Simulation summary

## gas-phase Pt(CH₃)₂ + N₂H₄ → Pt(CH₃)₂(NH₂)₂ oxidative addition transition state, singlet path, step 2 of 2
ωB97X-D3(BJ) results
remark: spin-contaminated
imag. freq. (abs. value): 552 cm⁻¹
net Hirshfeld charge on the first reactant moiety: -0.07 e
magnitude of the net spin population on the first reactant's atoms: 0.40

## gas-phase Co(CO)₃ + SiH₂Cl₂ → Co(SiH₂Cl)Cl(CO)₃ oxidative addition transition state, doublet path
ωB97X-D3(BJ) results
imag. freq. (abs. value): 108 cm⁻¹
net Hirshfeld charge on the first reactant moiety: 0.11 e
net spin population on the first reactant fragment: 1.05

## transition state of the gas-phase ligand exchange WH2Cp2 + AlCl3 → WHCp2Cl + AlHCl2, singlet path
ωB97X-D3(BJ) results
imag. freq. (abs. value): 342 cm⁻¹
W···Al separation in the additional bonding contact between the reactants: 3.48 Å
Mayer bond order (MBO) of the additional W–Al bond linking the reactants: 0.18
net Hirshfeld charge on the first reactant moiety: 0.44 e

## transition state of the gas-phase oxidative addition Ru(C2H5)Cp(CO) + SiH4 → RuH(C2H5)(SiH3)Cp(CO), singlet path
ωB97X-D3(BJ) results
imag. freq. (abs. value): 100 cm⁻¹
net Hirshfeld charge on the first reactant moiety: 0.04 e

## transition state for Si(CH₃)₃(OCH₃) + SiF(OSiH₃)₃ → SiF(CH₃)₃ + Si(OCH₃)(OSiH₃)₃ in the gas phase, singlet path; second reactant: a molecular model of a fluoride; surface modeled: silica
ωB97X-D3(BJ) results
imag. freq. (abs. value): 135 cm⁻¹
net Hirshfeld charge on the first reactant moiety: 0.13 e

## the transition state of the gas-phase reaction Ru(C2H5)Cp(CO)2 + B(OH)(OSiH3)2 → Ru(OB(OSiH3)2)Cp(CO)2 + C2H6, singlet path, step 1 of 2; second reactant: a molecular model of boron's hydroxyl; surface modeled: silica
ωB97X-D3(BJ) results
imag. freq. (abs. value): 561 cm⁻¹
Ru···H separation in the additional bonding contact between the reactants: 1.92 Å
Mayer bond order (MBO) of the additional Ru–H bond linking the reactants: 0.18
net Hirshfeld charge on the first reactant moiety: 0.56 e

## the transition state of the gas-phase oxidative addition Rh(C2H4)2(acac) + NH3 → RhH(C2H4)2(acac)(NH2), singlet path; acac: acetylacetonate
ωB97X-D3(BJ) results
imag. freq. (abs. value): 1157 cm⁻¹
net Hirshfeld charge on the first reactant moiety: 0.12 e

## gas-phase ligand-exchange TS for Rh(CH₂CHCH₂)₃ + SiH₂Cl₂ → RhH(CH₂CHCH₂)₂ + SiHCl₂CH₂CHCH₂, singlet path
ωB97X-D3(BJ) results
imag. freq. (abs. value): 146 cm⁻¹
Rh···Si separation in the additional bonding contact between the reactants: 2.45 Å
Mayer bond order (MBO) of the additional Rh–Si bond linking the reactants: 0.47
net Hirshfeld charge on the first reactant moiety: 0.24 e

## first-order saddle point along the gas-phase silylation pathway from SnCl₄ + SiH₄ to Sn(SiH₃)Cl₃ + HCl, singlet path
ωB97X-D3(BJ) results
imag. freq. (abs. value): 1270 cm⁻¹
Sn···H separation in the additional bonding contact between the reactants: 1.98 Å
Mayer bond order (MBO) of the additional Sn–H bond linking the reactants: 0.20
net Hirshfeld charge on the first reactant moiety: -0.16 e

## first-order saddle point along the gas-phase silylation pathway from MoO₂Cl₂ + SiH₂Cl₂ to MoO₂(SiHCl₂)Cl + HCl, singlet path
ωB97X-D3(BJ) results
imag. freq. (abs. value): 508 cm⁻¹
Mo···H separation in the additional bonding contact between the reactants: 2.02 Å
Mayer bond order (MBO) of the additional Mo–H bond linking the reactants: 0.18
net Hirshfeld charge on the first reactant moiety: -0.06 e

## gas-phase ligand-exchange TS for MoOCl₄ + SiH(CH₃)₃ → MoH(O)Cl₃ + SiCl(CH₃)₃, singlet path
ωB97X-D3(BJ) results
imag. freq. (abs. value): 148 cm⁻¹
Mo···Si separation in the additional bonding contact between the reactants: 3.21 Å
Mayer bond order (MBO) of the additional Mo–Si bond linking the reactants: 0.21
net Hirshfeld charge on the first reactant moiety: -0.12 e

## the transition state of the gas-phase protolysis SiH3N(CH3)2 + HI → SiH2IN(CH3)2 + H2, singlet path
ωB97X-D3(BJ) results
imag. freq. (abs. value): 498 cm⁻¹
Si···H separation in the additional bonding contact between the reactants: 1.86 Å
Mayer bond order (MBO) of the additional Si–H bond linking the reactants: 0.20
net Hirshfeld charge on the first reactant moiety: 0.32 e

## transition state for CH₃C(O)OH + cyclo[OSiH₂OSiH₂] → CH₃C(O)OSiH₂OSiH₂OH in the gas phase, singlet path; second reactant: a molecular model of a siloxane ring of two Si; surface modeled: silica
ωB97X-D3(BJ) results
imag. freq. (abs. value): 187 cm⁻¹
net Hirshfeld charge on the first reactant moiety: 0.04 e

## transition state for C₆H₅NH₂ + SiH(OSiH₃)₃ → H₂ + Si(OSiH₃)₃(NHC₆H₅) in the gas phase, singlet path; second reactant: a molecular model of a hydride; surface modeled: silica
ωB97X-D3(BJ) results
imag. freq. (abs. value): 839 cm⁻¹
net Hirshfeld charge on the first reactant moiety: 0.33 e

## activated complex of the insertion SiH(CH₃)₃(g) + SiH₂(g) → CH₃Si(CH₃)₂SiH₃(g), singlet path
ωB97X-D3(BJ) results
imag. freq. (abs. value): 190 cm⁻¹
net Hirshfeld charge on the first reactant moiety: 0.15 e

## activated complex of the insertion RhH(CO)₄(g) + SiH₂(g) → Rh(SiH₃)(CO)₄(g), singlet path, step 2 of 2
ωB97X-D3(BJ) results
imag. freq. (abs. value): 106 cm⁻¹
net Hirshfeld charge on the first reactant moiety: 0.22 e

## the transition state of the gas-phase reaction Mo(cyclo[CH2CHCHCHCHCHCH])(CO)2 + SiH3NHSiH3 → MoH(cyclo[CH2CHCHCHCHCHCH])(N(SiH3)2)(CO)2, singlet path; second reactant: a molecular model of an imide bridge; surface modeled: silicon nitride
ωB97X-D3(BJ) results
imag. freq. (abs. value): 913 cm⁻¹
net Hirshfeld charge on the first reactant moiety: 0.32 e

## gas-phase Co(CH₂CHCH₂)(CO)₂ + H₂ → CoH₂(CH₂CHCH₂)(CO)₂ oxidative addition transition state, singlet path, step 1 of 2
ωB97X-D3(BJ) results
imag. freq. (abs. value): 203 cm⁻¹
net Hirshfeld charge on the first reactant moiety: -0.04 e

## TS of the protolysis SiHCl₃(g) + HN(CH₃)₂(g) → SiHCl₂N(CH₃)₂(g) + HCl(g), singlet path
ωB97X-D3(BJ) results
imag. freq. (abs. value): 88 cm⁻¹
net Hirshfeld charge on the first reactant moiety: -0.31 e

## transition state of the gas-phase reaction MoH2Cp2 + B(OH)(OSiH3)2 → MoH(OB(OSiH3)2)Cp2 + H2, singlet path; second reactant: a molecular model of boron's hydroxyl; surface modeled: silica
ωB97X-D3(BJ) results
imag. freq. (abs. value): 578 cm⁻¹
Mo···H separation in the additional bonding contact between the reactants: 2.37 Å
Mayer bond order (MBO) of the additional Mo–H bond linking the reactants: 0.20
net Hirshfeld charge on the first reactant moiety: 0.61 e

## gas-phase RhCl(CO) + SiH₂Cl₂ → Rh(SiH₂Cl)Cl₂(CO) oxidative addition transition state, singlet path, step 1 of 2
ωB97X-D3(BJ) results
imag. freq. (abs. value): 24 cm⁻¹
net Hirshfeld charge on the first reactant moiety: -0.16 e

## transition state of the gas-phase silylation Si(CH3)3(N(CH3)2) + Si2H6 → CH3Si(CH3)2SiH3 + SiH3N(CH3)2, singlet path
ωB97X-D3(BJ) results
imag. freq. (abs. value): 122 cm⁻¹
net Hirshfeld charge on the first reactant moiety: 0.08 e

## the transition state of the gas-phase oxidative addition IrCl(CO)2 + NH3 → IrH(NH2)Cl(CO)2, singlet path
ωB97X-D3(BJ) results
imag. freq. (abs. value): 1044 cm⁻¹
net Hirshfeld charge on the first reactant moiety: -0.03 e

## transition state of the gas-phase protolysis Ir(EtCp)(chd) + HI → Ir(chd)I + EtCpH, singlet path; EtCpH: 1-ethylcyclopentadiene, chd: 1,3-cyclohexadiene
ωB97X-D3(BJ) results
imag. freq. (abs. value): 173 cm⁻¹
net Hirshfeld charge on the first reactant moiety: 0.57 e